{"compound": "hexagonal LiGaSi (lithium gallium silicide)", "space_group": "P6₃/mmc, hexagonal", "method": "PET-MAD-S 1.6 (machine-learned potential)", "bulk modulus K [GPa]": 45}
{"compound": "monoclinic Al₂BrClS₂", "space_group": "Cm, monoclinic", "method": "rVV10", "bulk modulus K [GPa]": 19}
{"compound": "TiSn2Te6", "space_group": "P-31m", "method": "HSE06+D3(BJ)", "bulk modulus K [GPa]": 45}
{"compound": "tetragonal intermetallic HfCo₃Al₂", "space_group": "P4/mmm, tetragonal", "method": "GGA-PBEsol", "bulk modulus K [GPa]": 185}
{"compound": "tetragonal KMg₄As₃ (potassium magnesium arsenide)", "space_group": "P4/mmm, tetragonal", "method": "PET-MAD-S 1.6+D3(BJ) (machine-learned potential)", "bulk modulus K [GPa]": 30}
{"compound": "triclinic Hf₃ZrO₈ (hafnium zirconium oxide)", "space_group": "P1, triclinic", "method": "MACE-MPA-0 (machine-learned potential)", "bulk modulus K [GPa]": 201}
{"compound": "VGaCo2", "space_group": "P4/mmm", "method": "GGA-PBEsol", "bulk modulus K [GPa]": 217}
{"compound": "tetragonal GeInRu₃Si", "space_group": "I4/mmm, tetragonal", "method": "PET-OMat-S (machine-learned potential)", "bulk modulus K [GPa]": 190}
{"compound": "cubic Mg₄CoPt₃Sb₄ (magnesium cobalt platinum antimonide)", "space_group": "P4̄3m, cubic", "method": "HSE06 hybrid DFT", "bulk modulus K [GPa]": 103}
{"compound": "hexagonal CFO₃Tl₃", "space_group": "P6₃/m, hexagonal", "method": "SevenNet-0 (machine-learned potential)", "bulk modulus K [GPa]": 17}
{"compound": "orthorhombic intermetallic Cd₂Ag₃", "space_group": "Immm, orthorhombic", "method": "GGA-PBEsol", "bulk modulus K [GPa]": 101}
{"compound": "rhombohedral MgLu₂RhO₆ (magnesium lutetium rhodium oxide)", "space_group": "R3̄, rhombohedral", "method": "SevenNet-l3i5 (machine-learned potential)", "bulk modulus K [GPa]": 116}
{"compound": "orthorhombic intermetallic Ag₂Cu₂Al₅In₃", "space_group": "Fmm2, orthorhombic", "method": "PET-OMat-S (machine-learned potential)", "bulk modulus K [GPa]": 65}
{"compound": "rhombohedral intermetallic Ba₂PdCu", "space_group": "R3m, rhombohedral", "method": "GGA-PBEsol", "bulk modulus K [GPa]": 19}
{"compound": "rhombohedral Sc₂MgSe₄ (scandium magnesium selenide)", "space_group": "R3m, rhombohedral", "method": "GGA-PBEsol", "bulk modulus K [GPa]": 58}
{"compound": "cubic MgMnCr₄Se₈ (magnesium manganese chromium selenide)", "space_group": "F4̄3m, cubic", "method": "MACE-MPA-0 (machine-learned potential)", "bulk modulus K [GPa]": 64}